crystal & space group & case & functional & remark & result \\
\hline
GaInPd2Ca & P4/nmm & (100) facet, film 8.7 angstroms in thickness & HSEsol & - & mean density of states in a window of roughly ±0.2 eV centred on EF 0.406 states/eV per atom \\
TiTe5 & Cmcm & sheet, 2-layer slab & HISS & - & mean density of states in a window of roughly ±0.2 eV centred on EF 0.069 states/eV per atom \\
Co2Sc7S2 & Imm2 & (010) facet, film 13.5 angstroms in thickness & HSE06 & - & mean density of states in a window of roughly ±0.2 eV centred on EF 0.528 states/eV per atom \\
TiYGe & I4/mmm & (100) facet, film 6.0 angstroms in thickness & PBEsol & - & mean density of states in a window of roughly ±0.2 eV centred on EF 1.318 states/eV per atom; DOS spin polarization near EF 6.21 %; maximum local spin moment 0.839 μB \\
PtTe5 & P2/m & - & PBEsol & - & mean density of states in a window of roughly ±0.2 eV centred on EF 0.313 states/eV per atom; G_VRH 24.10 GPa; polycrystalline Young's modulus (Hill) 61.35 GPa; νH 0.273; polycrystalline longitudinal sound velocity 3.073 km s⁻¹; vt (polycrystal) 1.718 km s⁻¹ \\
Al6CuNiPt2 & Cm & (010) facet, film 4.1 angstroms in thickness & GAM & doubtful & mean density of states in a window of roughly ±0.2 eV centred on EF 0.517 states/eV per atom \\
Pt2RhRu3 & P3m1 & (11-20) facet, film 8.1 angstroms in thickness & MVS & - & mean density of states in a window of roughly ±0.2 eV centred on EF 1.474 states/eV per atom \\
Sc5GeTe4 & I4/m & (100) facet, film 9.1 angstroms in thickness & HSE12s+SOC & - & mean density of states in a window of roughly ±0.2 eV centred on EF 0.489 states/eV per atom \\
CoLaSb2 & P4/nmm & (100) facet, film 8.7 angstroms in thickness & HISS & - & mean density of states in a window of roughly ±0.2 eV centred on EF 0.236 states/eV per atom; DOS spin polarization near EF -2.83 %; maximum local spin moment 1.933 μB \\
NaNiO2 & P21/c & (110) surface, 11.7 Å film & PBEsol & - & mean density of states in a window of roughly ±0.2 eV centred on EF 0.343 states/eV per atom; DOS spin polarization near EF 61.31 %; maximum local spin moment 1.088 μB \\
IrRuSrSi2 & I-4m2 & (100) facet, film 6.2 angstroms in thickness & HSE06 & - & mean density of states in a window of roughly ±0.2 eV centred on EF 0.296 states/eV per atom \\
Ti8In & I4/mmm & (001) surface, 7.8 Å film & r2SCAN+rVV10 & - & mean density of states in a window of roughly ±0.2 eV centred on EF 1.267 states/eV per atom \\